clean wurtzite ZnO(10-10), F atom (in F5W; bonded to W; F-W 1.83 Å; one of 3 alike) of the adsorbed product of the step WF6 → WF5* + F*, coverage 0.75 × 10¹⁴ cm⁻² by r2SCAN ΔSCF on r2SCAN+rVV10 geometries (remark: not checked against measurements; the product may have lower forms; less sure, as electrons probably drifted into a level that the hole pulls down) => core-level F 1s binding-energy shift (relative to F bonded to W in gaseous WF6) -2.40 eV, final-state (screening) part of the F 1s shift (relative to F bonded to W in gaseous WF6) -1.69 eV
amorphous InGaZnO4 with a surface OH density of 6.9 nm⁻², F atom (in a molecule with no bond to the surface; bonded to H; accepting 2 H bonds from O, donating an H bond to O) of intact adsorbed HF, coverage 0.86 × 10¹⁴ cm⁻² by PBEsol ΔSCF on r2SCAN+rVV10 geometries (remark: not checked against measurements; one small patch, and a learned potential made the glass; the surface is metastable, as it has a lower form; at best metastable, as a reacted form is lower; a bond of the surface opens) => core-level F 1s binding-energy shift (relative to F bonded to H in gaseous HF) -4.88 eV